First-principles data

Sn at the Σ5 (310)[001] symmetric tilt grain boundary in fcc Ir, one solute atom per 0.94 nm²
functional: RPBE
remark: only its sign in r2SCAN was checked against measurements
Rice-Wang strengthening energy per solute atom (positive = strengthening, negative = embrittling), solute in its most stable site on either fracture surface: -1.80 eV

Mo substituting for Al at the Σ11 (113)[1-10] symmetric tilt grain boundary in L12 Al3Sc, one solute atom per 1.11 nm²
functional: RPBE
remark: not checked against measurements
Rice-Wang change in work of separation per solute atom, solute left in its as-cleaved position (negative if embrittling): 0.73 eV

Cr at the coincidence interface of Rh(111) with Al-terminated α-Al2O3(0001), one solute atom per 0.75 nm², matched at 3:1 surface cells, rotated by 30°, Al2O3 strained by -2.2% and -2.2%
functional: GGA-PBEsol
remark: the same calculation in r2SCAN missed its lab check; an idealized interface, with no sites tried inside the Al2O3; the cell's two interfaces act on each other across the thin layer
change in Griffith work of interfacial separation per solute atom (Rice-Wang, negative if embrittling), solute on the rhodium fracture surface: 0.00 eV

V-doped Σ11 (113)[1-10] symmetric tilt grain boundary in fcc Rh, area per solute atom of 0.84 nm²
functional: GGA-PBEsol
remark: only its sign in r2SCAN was checked against measurements
Rice-Wang change in work of separation per solute atom, solute left in its as-cleaved position (negative if embrittling): 0.20 eV

rhenium impurity at the CSL Σ3 (111)[1-10] symmetric tilt boundary in face-centred cubic copper, area per solute atom of 0.66 nm²
functional: r²SCAN
remark: only its sign was checked against measurements
Rice-Wang strengthening energy per solute atom (positive = strengthening, negative = embrittling), solute in its most stable site on either fracture surface: 0.09 eV
Δ(2γ_int), solute at its most stable site on either fracture surface: 0.02 J m-2

P_Mo substitution at the coincidence-site-lattice interface between tetragonal MoSi2(110) and a graphene bilayer, one solute atom per 0.71 nm², matched at 4:13 surface cells, rotated by 13.9°, graphene strained by 2.1% and 1.8%
functional: r²SCAN+rVV10
remark: the same calculation in r2SCAN missed its lab check; an idealized interface, with no sites tried inside the graphene
change in Griffith work of interfacial separation per solute atom (Rice-Wang, negative if embrittling), solute on the MoSi2 fracture surface: -0.21 eV
solute effect on work of separation, ΔW_sep per unit area, solute on the MoSi2 cleavage surface: -0.05 J m-2

Mg at the Σ5 symmetric tilt grain boundary with [001] tilt axis and (210) GB plane in bcc W, area per solute atom of 0.90 nm²
functional: GGA-PBEsol
remark: only its sign in r2SCAN was checked against measurements
Rice-Wang change in work of separation per solute atom, solute left in its as-cleaved position (negative if embrittling): -0.79 eV

Ag substituting for Al at the Σ3 (111)[1-10] symmetric tilt grain boundary in IrAl with the CsCl structure, area per solute atom of 0.62 nm²
functional: GGA-PBEsol
remark: not checked against measurements; the fracture surfaces are metastable
Rice-Wang strengthening energy per solute atom (positive = strengthening, negative = embrittling), solute in its most stable site on either fracture surface: 0.09 eV

Ru-on-Co substitutional defect at the Σ9 (221)/[1-10] symmetric tilt GB in CoSi2 (fluorite structure), area per solute atom of 1.27 nm²
functional: r²SCAN
remark: not checked against measurements; the fracture surfaces are metastable
Rice-Wang change in work of separation per solute atom, solute left in its as-cleaved position (negative if embrittling): 0.22 eV
change in work of separation per unit area (solute left in its as-cleaved position): 0.03 J m-2
surface segregation energy from a substitutional site in bulk CoSi2, solute left at its as-cleaved site (negative if bound): -0.58 eV

Ti at the coincidence interface of Ir(111) with Ti(0001), one impurity atom per 1.02 nm², near-coincidence match of 16:13 surface cells, in-plane rotation 13.9°, misfit accommodated by straining the titanium 2.7% and 2.7%
functional: r²SCAN
remark: this method missed its lab check; an idealized interface, with no sites tried inside the Ti; the interface's composition is only metastable; the conductor would break within itself first
change in Griffith work of interfacial separation per solute atom (Rice-Wang, negative if embrittling), solute on the titanium fracture surface: 3.54 eV
areal change in interface separation energy caused by the solute, solute left on the Ti surface: 0.55 J m-2

interstitial N at the coincidence interface of B20 CoSi(001) with two sheets of graphene, one solute atom per 0.77 nm², matched at 4:15 surface cells, rotated by 15°, graphene strained by 0.8% and -3%
functional: r²SCAN+rVV10
remark: the same calculation in r2SCAN missed its lab check; an idealized interface, with no sites tried inside the graphene; r2SCAN probably overstates its magnetism; may not be fully relaxed; the host has moments that may be an artifact; the interface was relaxed in a higher electronic state
W_sep(with solute) − W_sep(clean) per solute atom (Rice-Wang, solute on the graphene fracture surface): 4.63 eV
change in the ideal work of adhesion per unit area, solute on the graphene fracture surface: 0.97 J m-2

Ta at the coincidence interface of Ru(0001) with N-terminated wurtzite AlN(000-1), one solute atom per 0.76 nm², matched at 4:3 surface cells, rotated by 30°, AlN strained by 0.5% and 0.5%
functional: RPBE
remark: the same calculation in r2SCAN missed its lab check; an idealized interface, with no sites tried inside the AlN; includes a transfer of charge that parted faces wouldn't have
change in Griffith work of interfacial separation per solute atom (Rice-Wang, negative if embrittling), solute on the AlN fracture surface: -1.91 eV

interstitial F in the Σ11 (113)[1-10] symmetric tilt GB of CaF2-structured NiSi2, area per solute atom of 0.72 nm²
functional: GGA-PBEsol
remark: not checked against measurements; the cut leaves faces that lie above the crystal's plain ones
Rice-Wang strengthening energy per solute atom (positive = strengthening, negative = embrittling), solute in its most stable site on either fracture surface: -1.02 eV

Rh segregated to the coincidence interface between Mo(001) and TiN(001), one solute atom per 0.79 nm², with TiN strained -0.7% and -0.7% to fit a 8:9 surface-cell match at 45° rotation
functional: GGA-PBEsol
remark: the same calculation in r2SCAN missed its lab check; an idealized interface, with no sites tried inside the TiN
change in Griffith work of interfacial separation per solute atom (Rice-Wang, negative if embrittling), solute on the molybdenum fracture surface: 0.88 eV

Ti substituting for Co at the coincidence interface of Si-terminated CoSi2(111) with N-terminated WC-type TaN(0001), one solute atom per 0.86 nm², matched at 7:12 surface cells, rotated by 10.9°, TaN strained by -2.2% and -2.2%
functional: GGA-PBEsol
remark: the same calculation in r2SCAN missed its lab check; an idealized interface, with no sites tried inside the TaN; a lower structure may exist; the clean interface may be only metastable; the conductor would break within itself first; the fracture surfaces are metastable
change in Griffith work of interfacial separation per solute atom (Rice-Wang, negative if embrittling), solute on the TaN fracture surface: -1.12 eV

Ti substituting for Cu at the coincidence interface of Al-terminated θ-CuAl2(001) with Ti(0001), one solute atom per 1.08 nm², matched at 3:15 surface cells, rotated by 15°, Ti strained by 0.1% and -3.6%
functional: GGA-PBEsol
remark: the same calculation in r2SCAN missed its lab check; an idealized interface, with no sites tried inside the Ti; the partner has distorted; the interface was relaxed in a higher electronic state; may depend strongly on the coverage; the conductor would break within itself first; the fracture surfaces are metastable
change in Griffith work of interfacial separation per solute atom (Rice-Wang, negative if embrittling), solute on the titanium fracture surface: 1.71 eV

W on Cu sites at the (211) twin boundary in θ-CuAl2, area per solute atom of 0.74 nm²
functional: RPBE
remark: not checked against measurements; may depend strongly on the coverage
Rice-Wang change in work of separation per solute atom, solute left in its as-cleaved position (negative if embrittling): 0.33 eV

Mn substituting for Ti at the coincidence interface of C54 TiSi2(001) with Ti-terminated TiN(111), 1 solute atom/1.38 nm², supercell matching 7:19 surface cells, rotation θ = 4.2°, ε(TiN) = -3.1%, -3.6%, with a < b < c
functional: RPBE
remark: the same calculation in r2SCAN missed its lab check; an idealized interface, with no sites tried inside the TiN; the host has moments that may be an artifact; the interface was relaxed in a higher electronic state; the conductor would break within itself first
change in Griffith work of interfacial separation per solute atom (Rice-Wang, negative if embrittling), solute on the TiN fracture surface: 1.44 eV

Ru at the CSL interface of Ir(111) with two graphene layers, one solute atom per 0.83 nm², matched at 13:16 surface cells, rotated by 13.9°, graphene strained by -0.5% and -0.5%
functional: RPBE+D4
remark: the same calculation in r2SCAN missed its lab check; an idealized interface, with no sites tried inside the graphene
change in Griffith work of interfacial separation per solute atom (Rice-Wang, negative if embrittling), solute on the iridium fracture surface: 0.00 eV

Sc at the Mo(110)/α-Al2O3(0001) coincidence interface with Al-terminated α-Al2O3, one solute atom per 0.77 nm², with Al2O3 strained 2.4% and -3.9% to fit a 11:4 surface-cell match at 7.1° rotation
functional: RPBE
remark: the same calculation in r2SCAN missed its lab check; an idealized interface, with no sites tried inside the Al2O3; the cell's two interfaces act on each other across the thin layer
change in Griffith work of interfacial separation per solute atom (Rice-Wang, negative if embrittling), solute on the molybdenum fracture surface: 1.15 eV

O solute at the Σ5(210)[001] STGB in fcc Au, area per solute atom of 0.76 nm²
functional: RPBE
remark: only its sign in r2SCAN was checked against measurements
Rice-Wang strengthening energy per solute atom (positive = strengthening, negative = embrittling), solute in its most stable site on either fracture surface: -0.83 eV

θ-CuAl2(001)/WC-type TaN(0001) coincidence interface with Al and N terminations respectively, Si on an Al site, one solute atom per 1.08 nm², with TaN strained 0.1% and -3.7% to fit a 3:15 surface-cell match at 15° rotation
functional: GGA-PBEsol
remark: the same calculation in r2SCAN missed its lab check; an idealized interface, with no sites tried inside the TaN; may depend strongly on the coverage; the conductor would break within itself first; the fracture surfaces are metastable
change in Griffith work of interfacial separation per solute atom (Rice-Wang, negative if embrittling), solute on the CuAl2 fracture surface: -0.05 eV

Mo Σ5 (001) twist GB (bcc) with Ar, area per solute atom of 0.99 nm²
functional: GGA-PBEsol
remark: only its sign in r2SCAN was checked against measurements
Rice-Wang strengthening energy per solute atom (positive = strengthening, negative = embrittling), solute in its most stable site on either fracture surface: -6.65 eV

titanium on Mo sites in the tetragonal MoSi2(110) / Ta-terminated WC-type TaN(0001) coincidence interface, one solute atom per 0.71 nm², with TaN strained 2.8% and 2.5% to fit a 4:9 surface-cell match at 0.1° rotation
functional: GGA-PBEsol
remark: the same calculation in r2SCAN missed its lab check; an idealized interface, with no sites tried inside the TaN; the conductor would break within itself first
change in Griffith work of interfacial separation per solute atom (Rice-Wang, negative if embrittling), solute on the TaN fracture surface: 1.78 eV